Calculated properties

compound; symmetry; theory; electron effective mass m* [mₑ]
Ho2 S3; Pnma; r²SCAN; 0.45
Ba2LaNbO6; I4/m; r²SCAN; 0.86
In1 Te2 Y1; P2/m; r2SCAN+rVV10; 0.60
FeSeS; P2/m; r²SCAN; 2.40
Ho2SiO4Se; Pbcm; r²SCAN; 1.50
Cl8 Cs2 Tl1 U1; P2/m; r2SCAN+U; 40.00
Cl2 Cu1 O12 Te4 Zn4; P-1; r²SCAN; 32.00
K2 Ni1 O6 Pd2; C2/m; r2SCAN+U; 2.30
Mo4 O11; Pc; r2SCAN+U; 1.30
Na4 S4 Th1; C2/m; r2SCAN+rVV10; 1.40
Ba1 F6 K1 Sc1; P-31c; r²SCAN; 0.73
Gd2 O5 Pd2; P42/m; r²SCAN; 1.70
Cd2 F8 In1 Tl1; P2/m; r²SCAN; 0.77
BiVO4; C2; r²SCAN; 1.40
cubic perovskite BaPaO3; -; r²SCAN; 0.61
Cs2 O7 Sb2 Sc2; P-3m1; r²SCAN; 0.92